clean (010) face of orthorhombic NiSi (Pnma, shortest axis b), surface Si atom (bonded to 4 Ni and Si, and to Si of the adsorbate; 0.1 Å above the adsorbate-free surface's top heavy atom) beside intact adsorbed SiH3, 0.89 nm⁻² coverage by r2SCAN+rVV10 (remark: the thin slab distorts; the surface is metastable, as it has a lower form; at best metastable, as a reacted form is lower) => smallest bonded Si–Ni distance 2.27 angstrom, Si-Ni bond length (max) 2.64 angstrom, r(Si-Si) 2.47 angstrom, d(Si_surf–Si_ads) 2.33 angstrom